Computed values

crystal; space group; case; functional; shortest Ar-Si distance [Å]; shortest Ar-Co distance [Å]; distance of Ar from the nearest ideal Co site (a vacated one) [Å]
cobalt disilicide (CoSi2); Fm-3m, cubic; Ar_i migration, Ar on the Co site with that atom kicked out in the ground state, at the highest saddle point for 3D diffusion, where Ar has 8 Si and 2 Co neighbors and host Co is off-lattice; r2SCAN meta-GGA; 2.59; 2.91; 0.34